DFT results

compound, space group, case, theory, remark, "surface binding energy per adsorbed F atom with respect to ½ F2 (negative if favourable, not ZPE-corrected) [eV]"
titanium mononitride (TiN), "Fm-3m, cubic", "suspended (100)-oriented film, 0.64 nm in thickness,, 3 layers of atoms, upper face decorated with ordered fluorine adatoms at an areal density of 5.6 nm⁻²", RPBE on rescaled r2SCAN geometries, not checked against measurements, -3.89
ruthenium metal (Ru), "P63/mmc, hexagonal", "suspended (0001)-oriented film, 1.71 nm in thickness,, 8 layers of atoms, upper face decorated with ordered fluorine adatoms at an areal density of 7.9 nm⁻²", DFT-r2SCAN, not checked against measurements, -3.16
cobalt disilicide (CoSi2), "Fm-3m, cubic", "suspended (111)-oriented film, 1.23 nm in thickness,, 12-atomic-layer slab, Si-terminated on both sides, unrelaxed spacing of 0.77 Å to the subsurface Co layer, ordered F adlayer of 8.2 atoms/nm² on the top surface", DFT-r2SCAN, not checked against measurements, -4.08
IrAl, "Pm-3m, cubic", "suspended (110)-oriented film, 1.06 nm in thickness,, 5 layers of atoms, upper face decorated with ordered fluorine adatoms at an areal density of 7.9 nm⁻²", DFT-r2SCAN, not checked against measurements, -3.58
titanium disilicide (TiSi2), "Fddd, orthorhombic", "suspended (001)-oriented film, 0.64 nm in thickness,, slab of 3 atomic planes plus an ordered array of 5.1 fluorine adatoms per nm² on the upper face, indexed with a shortest and c longest", PBEsol on rescaled r2SCAN geometries, not checked against measurements, -4.38
iridium (Ir), "Fm-3m, cubic", "suspended (111)-oriented film, 0.67 nm in thickness,, 3 layers of atoms, upper face decorated with ordered fluorine adatoms at an areal density of 7.8 nm⁻²", RPBE on rescaled r2SCAN geometries, not checked against measurements, -2.22
nickel monosilicide (NiSi), "Pnma, orthorhombic", "suspended (010)-oriented film, 1.84 nm in thickness,, 11 layers of atoms, upper face decorated with ordered fluorine adatoms at an areal density of 3.5 nm⁻²", RPBE on rescaled r2SCAN geometries, not checked against measurements, -4.04
ruthenium aluminide (RuAl), "Pm-3m, cubic", "suspended (110)-oriented film, 1.9 nm in thickness,, 9 layers of atoms, upper face decorated with ordered fluorine adatoms at an areal density of 7.9 nm⁻²", PBEsol on rescaled r2SCAN geometries, not checked against measurements, -3.58
rhodium aluminide (RhAl), "Pm-3m, cubic", "suspended (110)-oriented film, 0.63 nm in thickness,, 3 layers of atoms, upper face decorated with ordered fluorine adatoms at an areal density of 8 nm⁻²", PBEsol on rescaled r2SCAN geometries, not checked against measurements, -3.46
nickel monoaluminide (NiAl), "Pm-3m, cubic", "suspended (111)-oriented film, 1.07 nm in thickness,, 13 atomic layers, Al-terminated on both sides, ordered F adlayer of 7.1 atoms/nm² on the top surface", RPBE on rescaled r2SCAN geometries, not checked against measurements, -4.13